Simulation summary

| compound | case | method | remark | result |
|---|---|---|---|---|
| gaseous MoF3⁺ | triplet, cation of: molybdenum trifluoride | ωB97M-V//ωB97X-D3(BJ) | the singlet is spin-contaminated, so the true gap is probably about twice this | E(singlet) − E(triplet) 0.30 eV |
| bare (1̄11)-oriented monoclinic HfO₂ surface | ordered monolayer of the carboxylic acid C13H26O2 (R-COOH → RCOO* + H*, R = dodecyl, H* on a surface anion), molecules packed at 4.58 per nm², 2 to a cell | rev-vdW-DF2 | this kind of calculation missed its lab check | adlayer thickness from the outermost atom of the uncoated surface to that of the adsorbates, disregarding hydrogen 13.3 Å |
| gas-phase reaction Si(CH3)3(OC(CH3)(CHC(CH3)(O))) → Hacac + Si(CH2)(CH3)2 | Hacac: acetylacetone (enol) | optB88-vdW//PBE0-D3(BJ) | the same calculation in ωB97M-V missed its lab check on main-group barriers | activation enthalpy at 298 K (one step) 276.0 kJ/mol |
| isolated neutral S–I atom pair | lowest-lying state found, measured from the free-atom dissociation limit | scalar-relativistic PBE0 | not checked against measurements | interatomic potential at 2 Å -1.342 eV; interatomic potential at 2.2 Å -2.419 eV |